vacancy on an O site in a stack of amorphous Al₂O₃ with TiN(001) electrodes on both sides, 7.1 Å from the electrode's outer plane at interface 1, in the amorphous Al2O3, at a site bonded to 3 Al, 8.6×10¹³ per cm²
functional: DFT (r2SCAN)
remark: one site in one model; includes a wider rearrangement of the stack; not checked against measurements
E_scav of this O onto an interior N site of the electrode, that N pushed towards or into the interface (negative = favourable): 4.85 eV